DFT results

formula  symmetry  system  method  c-axis κ_lat at 476 K from first-principles Boltzmann transport (r²SCAN) [W/(m K)]
AlS  R3m  temperature: 476  r²SCAN+D4  1.41